Calculated properties

amorphous In-Zn-O with In:Zn = 1:3, Zn atom (bonded to 4 O; 3.12 Å from the defect) at an O vacancy (charge +2; the missing O was bonded to 1 In and 3 Zn; nearest metals Zn at 1.7 Å, In at 2.0 Å, Zn at 2.6 Å, Zn at 3.1 Å and Zn at 3.2 Å) / HSE06 on r²SCAN geometries (remark: such values missed their lab check; a learned potential made the glass) / quadrupole coupling C_Q of ⁶⁷Zn: -18.1 MHz
slab of Pca2_1 HfO2(111) in contact on both sides with the (111) surface of short-circuited copper electrodes, tFE = 6 cation layers, Cu (fcc) strained to the FE, abrupt interfaces, single domain, P referenced to Fm-3m fluorite / r²SCAN+rVV10 (remark: not checked against measurements; the electrode is strained by up to 6.2%; an electrode reconstructed) / out-of-plane electric field in the film (negative if it opposes the polarization): -1.0 MV/cm
monoclinic HfO2 in P21/c, S on O's site, charge -1, spin 1/2, on the O site with 3 Hf at a mean 2.08 Å, about C1 symmetry, nucleus: Hf with 7 O at 2.05 to 2.24 Å, 3.49 Å from the atom with the most spin / HSE06 / net spin on the atom (in its Voronoi cell): 0.013 electrons / net d spin on the atom (in its PAW sphere): 0.013 electrons
the gas-phase dissociative ionization e⁻ + AcOEt → CH3CH2OCO⁺ + CH3 + 2 e⁻, parent molecule: ethyl acetate / r²SCAN-D4//ωB97X-D3(BJ) / thermochemical threshold energy at 0 K: 10.75 eV
gas-phase reaction Pb(NEtMe)4 → Pb(NHMe)(NEtMe)3 + C2H4 / PBE0-D3(BJ) / magnitude of the transition state's imaginary frequency: 1339 cm-1 / C-H distance in the transition state (breaking bond): 1.626 Å / N-C distance in the transition state (breaking bond): 1.528 Å / N-H distance in the transition state (forming bond): 1.178 Å
decomposition of surface-bound Ti(C2H5)F3 to surface-bound TiF3 and C2H5 on aluminum-terminated Al3Ti(110) / harmonic transition-state theory on optB88-vdW//rev-vdW-DF2 (remark: the same calculation in rev-vdW-DF2 missed its lab check on barriers) / log10 of the forward rate constant in s⁻¹ (200 °C): 3.7 / log10 of the forward rate constant in s⁻¹ (300 °C): 5.5 / log10 of the forward rate constant in s⁻¹ (400 °C): 6.8 / log10 of the backward rate constant in s⁻¹ (300 °C, per site at unit coverages): 9.4
*CH2C(CH)O → *CH2C(C)O + *H over Ru(0001) / optB88-vdW//rev-vdW-DF2 (remark: the same calculation in rev-vdW-DF2 missed its lab check) / activation barrier from the adsorbed reactant: 0.41 eV
one W adatom on W(110) with substitutional Sb at x = 0.25 in the first atomic layer / RPBE (remark: the same calculation in r2SCAN+rVV10 missed its lab check on metal adatoms; the adatom is metastable, as it's lower once it enters or rearranges the surface; the adatom is partly embedded, or the surface buckles under it; the added element's arrangement is assumed) / adsorption energy from the free atom (negative if bound): -5.345 eV
amorphous Al2O3 with 7.2 OH/nm², reaction HexSH → C6H13S* + H* (by S-H scission; HexSH = hexanethiol), 1.11 nm² supercell / rev-vdW-DF2//r²SCAN+rVV10 (remark: not checked against measurements; one patch of a glass that a learned potential made; the slab has a lower form) / reaction energy (from the separated reactants to the adsorbed products): -0.68 eV
SH⁻ formation via Ta atom loss upon electron attachment to gas-phase Ta(SH) / PBE0-D3(BJ)//ωB97X-D3(BJ) (remark: not checked against measurements; a ground state's spin is unsure; an atom's spin-orbit lowering may be too small) / thermochemical threshold energy at 0 K: 1.23 eV
free-standing (110) film of 10 cation layers cut from zinc blende (F-43m) AlN, hkl for a 4.4 × 4.4 × 4.4 Å cell, 2×2 in-plane cell, +5 H2O per face per 54 Å² / r²SCAN+rVV10 (remark: not checked against measurements) / change from the bulk in the spacing between cation layers 1 and 2 (counted from the surface, mean of both faces): 5.6 % / change from the bulk in the spacing between cation layers 2 and 3 (counted from the surface, mean of both faces): -2.1 % / change from the bulk in the spacing between cation layers 3 and 4 (counted from the surface, mean of both faces): 1.0 % / change from the bulk in the spacing between cation layers 4 and 5 (counted from the surface, mean of both faces): -0.5 % / change from the bulk in the spacing between cation layers 5 and 6 (counted from the surface, mean of both faces): 0.4 %
gas-phase reaction Ta(iPr)Cl4 → TaHCl4 + propene / transition-state theory on r²SCAN-D4//PBE0-D3(BJ) (remark: not checked against measurements; the saddle lies below the separated products) / log10 of the high-pressure rate constant in s⁻¹ (200 °C): 1.4 / log10 of the high-pressure rate constant in s⁻¹ (300 °C): 3.4 / log10 of the high-pressure rate constant in s⁻¹ (400 °C): 4.8